## tetragonal MgMnGe in No. 129, neutral Ge vacancy (V_Ge), Ge-rich
r2SCAN results
formation energy before geometry optimization: 2.44 eV
total magnetic moment change ΔM: 0.0 μ_B

## orthorhombic YbBi₂ in No. 63, neutral Bi vacancy (V_Bi), site 4c at 0 0.74 0.25, Bi-rich
r2SCAN+rVV10 results
formation energy before geometry optimization: 1.15 eV
total magnetic moment change ΔM: 0.0 μ_B

## orthorhombic Zr₂CuSi₄ in No. 63, neutral Si vacancy (V_Si), site 4c at 0 0.48 0.25, Si-rich
r2SCAN results
formation energy before geometry optimization: 1.69 eV
total magnetic moment change ΔM: 0.0 μ_B

## tetragonal SrNb₄O₆ in No. 123, neutral O vacancy (V_O), site 2h at 0.5 0.5 0.12, O-rich
r2SCAN results
formation energy before geometry optimization: 6.36 eV
total magnetic moment change ΔM: 0.0 μ_B

## BaRu6O12 in P4/n, neutral O vacancy, site 8g at 0.05 0.4 0.92, O-rich
r2SCAN results
formation energy before geometry optimization: 3.75 eV
total magnetic moment change ΔM: 1 μ_B

## tetragonal ordered Mg₀.₉₃₇₅Zn₀.₀₆₂₅O in No. 123, neutral Mg vacancy (V_Mg), site 1b at 0 0 0.5, Mg-rich
r2SCAN results
formation energy before geometry optimization: 9.29 eV
total magnetic moment change ΔM: 2 μ_B

## hexagonal Y₃RhIn₅ in No. 189, neutral Rh vacancy (V_Rh), Rh-rich
r2SCAN results
formation energy before geometry optimization: 2.22 eV
total magnetic moment change ΔM: 0.0 μ_B

## rhombohedral B₄C, neutral C vacancy (V_C), site 3a at 0 0 0, C-rich
r2SCAN results
formation energy before geometry optimization: 1.73 eV
total magnetic moment change ΔM: 0.0 μ_B

## orthorhombic LaOS in No. 64, neutral La vacancy (V_La), La-rich
r2SCAN results
formation energy before geometry optimization: 11.34 eV

## hexagonal V₅Ge₃B in No. 193, neutral vanadium vacancy (Vac_V), site 4d at 1/3 2/3 0, V-rich
r2SCAN results
formation energy before geometry optimization: 1.78 eV
total magnetic moment change ΔM: 1 μ_B

## tetragonal ordered InSb₀.₅As₀.₅ in No. 115, neutral In vacancy (V_In), In-rich
r2SCAN+rVV10 results
formation energy before geometry optimization: 3.62 eV

## rhombohedral BaSnF₆ in No. 148, neutral Ba vacancy (V_Ba), Ba-rich
r2SCAN results
formation energy before geometry optimization: 16.73 eV
total magnetic moment change ΔM: 2 μ_B

## tetragonal ZnIn₂SnP₄ in No. 121, neutral Zn vacancy (V_Zn), Zn-rich
r2SCAN results
formation energy before geometry optimization: 3.68 eV
total magnetic moment change ΔM: 0.0 μ_B

## tetragonal Y₃ScCu₄ in No. 123, neutral Y vacancy (V_Y), site 2g at 0 0 0.26, Y-rich
r2SCAN results
formation energy before geometry optimization: 2.75 eV
total magnetic moment change ΔM: 0.0 μ_B

## LaCr2Al20 in Fd-3m, neutral La vacancy, La-rich
r2SCAN results
formation energy before geometry optimization: 3.20 eV
total magnetic moment change ΔM: -0.5 μ_B

## monoclinic SrCuP₂O₇ in No. 14, neutral Sr vacancy (V_Sr), Sr-rich
r2SCAN results
formation energy before geometry optimization: 12.08 eV

## triclinic Mo₃S₄ in No. 2, neutral Mo vacancy (V_Mo), site 2i at 0.29 0.5 0.01, Mo-rich
r2SCAN results
formation energy before geometry optimization: 0.38 eV
total magnetic moment change ΔM: 1.3 μ_B

## orthorhombic CaPtAl in No. 62, neutral Ca vacancy (V_Ca), Ca-rich
r2SCAN results
formation energy before geometry optimization: 2.88 eV
total magnetic moment change ΔM: 0.0 μ_B

## L12 TiRh₃, neutral Rh vacancy (V_Rh), Rh-rich
r2SCAN results
formation energy before geometry optimization: 2.67 eV
total magnetic moment change ΔM: 0.0 μ_B

## Ba4HfTi3O12 in I4mm, neutral O vacancy, site 4b at 0 0.5 0.02, O-rich
r2SCAN results
remark: Another defect let the crystal relax to a form that is 4 meV per atom lower, so the crystal is unstable at 0 K, and these numbers are for the undistorted form
formation energy before geometry optimization: 6.48 eV
total magnetic moment change ΔM: 0.0 μ_B

## TiAu2 in I4/mmm, neutral Ti vacancy, Ti-rich
r2SCAN results
formation energy before geometry optimization: 2.23 eV
total magnetic moment change ΔM: 1.7 μ_B

## orthorhombic IrIn₂ in No. 70, neutral In vacancy (V_In), site 16g at 0.12 0.12 0.54, In-rich
r2SCAN results
formation energy before geometry optimization: 2.06 eV
total magnetic moment change ΔM: 0.0 μ_B

## orthorhombic Ti₃TaC₄ in No. 65, neutral Ta vacancy (V_Ta), Ta-rich
r2SCAN results
formation energy before geometry optimization: 8.34 eV
total magnetic moment change ΔM: 0.0 μ_B

## orthorhombic BaB₂S₃O₁₃ in No. 62, neutral Ba vacancy (V_Ba), Ba-rich
r2SCAN results
formation energy before geometry optimization: 13.29 eV
total magnetic moment change ΔM: 2 μ_B

## tetragonal ZrCuSn₂ in No. 129, neutral Sn vacancy (V_Sn), site 2b at 0.75 0.25 0.5, Sn-rich
r2SCAN results
formation energy before geometry optimization: 1.51 eV
total magnetic moment change ΔM: 0.0 μ_B

## wurtzite GaAs in P63mc, neutral As vacancy, As-rich
r2SCAN results
formation energy before geometry optimization: 4.02 eV

## cubic MnCu₇ in No. 225, neutral Mn vacancy (V_Mn), Mn-rich
r2SCAN results
formation energy before geometry optimization: 1.13 eV
total magnetic moment change ΔM: 4.4 μ_B

## Cu2CdSiS4 in Pmn21, neutral Cu vacancy, Cu-rich
r2SCAN results
formation energy before geometry optimization: 0.70 eV

## triclinic Ba₃Al₄O₉ in No. 2, neutral Ba vacancy (V_Ba), site 2i at 0.3 0.22 0.46, Ba-rich
r2SCAN results
formation energy before geometry optimization: 10.27 eV
total magnetic moment change ΔM: 2 μ_B

## FeAl3Si2 in Pbcn, neutral Si vacancy, Si-rich
r2SCAN results
remark: ends as Al on Si's site beside a vacancy of Al
formation energy before geometry optimization: 2.34 eV
total magnetic moment change ΔM: 0.0 μ_B

## orthorhombic ZrSe₅ in No. 63, neutral Se vacancy (V_Se), site 8f at 0 0.44 0.65, Se-rich
r2SCAN+rVV10 results
remark: Another defect let the crystal relax to a form that is 6 meV per atom lower, so the crystal is unstable at 0 K, and these numbers are for the undistorted form
formation energy before geometry optimization: 1.79 eV
total magnetic moment change ΔM: 0.0 μ_B

## tetragonal Ti₂Ni₉Rh in No. 123, neutral Rh vacancy (V_Rh), Rh-rich
r2SCAN results
formation energy before geometry optimization: 1.04 eV
total magnetic moment change ΔM: 1 μ_B